First-principles data

Within PBEsol+DMFT, a (110)-oriented PdPt4Fe5 surface (space group P4/mmm, No. 123) (3.8 Å slab) is found to have a computed energy gap of 0.00 eV. a (101)-oriented FeMn4Hf5 surface (space group P4/mmm, No. 123) (12.2 Å slab) was studied in PBEsol, where its computed energy gap equals 0.00 eV. Within HSE06, Rb2NaLiTe2 (space group P-4m2) is found to have a computed energy gap of 2.91 eV. Within HSE06, a (100) film of Rh2AgSn2 (about 11 Å thick (on the ordered crystal's own axes), with Co for the outermost Rh) is found to have a computed energy gap of 0.00 eV. Within HSE06+D3(BJ), a sheet of PtTeSe4 (space group C2/m) (3 layers) (remark: doubtful) is found to have a computed energy gap of 0.38 eV. A slab model of the (110) surface of Mn3Ta2Hf (thickness ~9 Å, Re replacing the outermost Mn atoms) was studied in HSE06, where its computed energy gap equals 0.00 eV. Within r²SCAN+rVV10, NiNbZr7 (space group Fmm2, No. 42) is found to have a computed energy gap of 0.00 eV. NiRu2Mo3 (space group P-6m2, No. 187) was studied in HSE06, where its computed energy gap equals 0.00 eV. In2Pt8Ni5Fe (space group Fmmm, No. 69) was studied in PBEsol+DMFT, where its computed energy gap equals 0.00 eV. Within HISS, Zn6S5Te (space group C2, No. 5) is found to have a computed energy gap of 3.16 eV. a (11-20)-oriented Al4CuTi2 surface (space group R3m, No. 160) (4.2 Å slab) was studied in HSE12, where its computed energy gap equals 0.00 eV. Within HSE06, the (010) surface of Ag2GaS3 (space group Cc) (17.9 Å film) is found to have a computed energy gap of 0.00 eV. Within HSE06, GaMo3B3 (space group Imm2, No. 44) is found to have a computed energy gap of 0.00 eV. HgTi (space group P4/mmm, No. 123) was studied in HSE06, where its computed energy gap equals 0.00 eV. Within HSE06, PtPbF6 (space group R-3m, No. 166) is found to have a computed energy gap of 3.92 eV. a (010)-oriented SnRuLa3 surface (space group P21/m, No. 11) (10.9 Å slab) was studied in PBEsol, where its computed energy gap equals 0.00 eV.